Computed values

Task: estimate the HSE06 result for a Pt dopant on a Ba site in tetragonal BaTiO$_3$ (chemical potentials referenced to the elemental phases) (remark: the perfect host is probably unstable at 0 K; not converged with the cell's size; an unsure finite-size correction; a hybrid suits this metal reservoir poorly; not checked against measurements).
Answer: charge-state +6 formation energy (E$_F$ at the VB maximum) 1.89 eV

Task: estimate the RPBE//r2SCAN+rVV10 result for the reaction Sn* + 4 F* + 4 Htfac(g) → Sn vacancy + Sn(tfac)4(g) + 4 HF(g) (tfac = trifluoroacetylacetonate) at a top Sn atom (originally bonded to 5 O and 1 F) on SnO$_2$(110) (rutile, fluorinated, F coverage 9.3 nm⁻²) (surface area of 1.29 nm² per cell) (remark: r2SCAN+rVV10 missed its lab check on which materials etch; sensitive to the slab's thickness; the last uptake includes an O atom's return to its site).
Answer: total reaction energy per atom removed 4.47 eV

Q: What does DD-PBE0 on HSE06 geometries give for a Hf dopant on a Si site next to a Si antisite on the N site in beta-Si$_3$N$_4$ (charge 0, spin 1/2, on the N site with 3 Si at a mean 1.74 Å, about C1 symmetry, nucleus: Si with 3 N at 1.71 to 1.88 Å and 1 Si at 2.34 Å, 2.34 Å from the atom with the most spin)?
A: The atomic spin population (Voronoi partitioning) is 0.086 electrons.

Q: What does HSE06 give for a Cd dopant on a Ga site next to a Mg dopant on a Ga site in GaN (charge 0, spin 1, about Cs symmetry, nucleus: Ga with 4 N at 1.90 to 1.95 Å, 3.98 Å from the atom with the most spin, mean of 2 alike) (remark: the isotropic part lacks core polarization)?
A: The isotropic hyperfine parameter a(⁶⁹Ga) is -46.4 MHz and the ⁶⁹Ga anisotropic hyperfine parameter b (A∥ = a + 2b) is 1.15 MHz.